When ordered K0.75Rb0.25Br (space group Cmmm) is calculated with DFT (PBEsol), the frequency of the lowest Γ-point optical mode (negative values denote imaginary frequencies) is 37.44 cm^-1, the orientationally averaged electronic relative permittivity εr,∞ is 2.611 and the n∞ (orientational average) is 1.616.

When CdGaAsS (space group R3m) is calculated with HSE12, the calculated minimum direct energy gap is 1.703 eV.

We ran BEEF-vdW on Ba2BiTaO6 (space group C2/m) (uniaxial strain ∥ [001]: -1%) and found that its V/N is 16.2 A^3/atom.

We ran HSE06 hybrid DFT on Rb2CdF2Cl2 (space group I4/mmm) (external pressure of 6 GPa) and found that its V/N is 21.0 A^3/atom.